Computed values

BiSb3Se4Te2 (space group Pm) / r²SCAN+rVV10 / conduction-band effective mass: 0.11 m_e
monoclinic MgCdZn6O8 (space group Cm, no. 8) / mBJ / conduction-band effective mass: 0.34 m_e
CaCr2O4 (space group Fd-3m) / DFT (PBEsol) / conduction-band effective mass: 1.01 m_e
3R-MoS2 (space group R3m, no. 160), sheet, number of layers: 1 / PBE+D3(BJ) / conduction-band effective mass: 0.47 m_e
monoclinic Al3Ga3P2As3Sb (space group Cm, no. 8) / DFT (PBEsol) / conduction-band effective mass: 0.18 m_e
rhombohedral ScIn3O6 (space group R3, no. 146) / DFT (r2SCAN) / conduction-band effective mass: 0.29 m_e
tetragonal YScInN3 (space group I4mm, no. 107) / DFT (PBE) (remark: doubtful) / conduction-band effective mass: 0.30 m_e
monoclinic ordered Sn0.5Ge0.5S2 (space group P2/m, no. 10) / PBE+D3 (remark: doubtful) / conduction-band effective mass: 0.51 m_e